{"compound": "interstitial F at the coincidence interface of C54 TiSi2(001) with Si-terminated 3C-SiC(111)", "system": "one solute per 0.59 nm² of interface, 3:7 surface-cell match, rotation angle 10.7°, SiC under 1.6% and 1% in-plane strain, a shortest, c longest", "method": "DFT-r2SCAN", "remark": "not checked against measurements; an idealized interface, with no sites tried inside the SiC", "interstitial-solute segregation energy to the TiSi2 fracture surface from bulk TiSi2 (negative for favorable segregation) [eV]": -4.36}
{"compound": "interstitial H at the coincidence interface of C54 TiSi2(001) with two sheets of graphene", "system": "one solute atom per 0.59 nm², matched at 1:4 surface cells, rotated by 0.1°, graphene strained by -2.8% and -3.4%, with a the shortest axis and c the longest", "method": "r²SCAN+rVV10", "remark": "not checked against measurements; an idealized interface, with no sites tried inside the graphene", "free-surface segregation energy from an interstitial site in bulk TiSi2 (negative if bound) (solute on the graphene fracture surface) [eV]": 0.94}